Computed values

formula  case  functional  remark  result
atomic P on the Pt(111) surface  2.1 P atoms/nm², most stable site  rev-vdW-DF2  -  maximum host-atom displacement 0.12 Å; strain energy in the host matrix 0.16 eV
interstitial phosphorus just below the tungsten (100) surface  1.2 P atoms/nm², most stable site 2.15 to 4.3 Å deep  rev-vdW-DF2  metastable, as a structure with a displaced host atom lies over 1 eV lower  maximum host-atom displacement 0.90 Å; strain energy in the host matrix 4.54 eV
subsurface O (interstitial) at stepped Rh(211)  the most weakly bound atom of an adsorbed layer of 5.6 O atoms/nm² (4 per cell), with the others left on the surface, most stable site up to 2.15 Å deep  rev-vdW-DF2  -  max. host atom displacement (combined effect of all O in the cell) 0.73 Å; elastic energy stored in the cell's host lattice by all its oxygen atoms 2.09 eV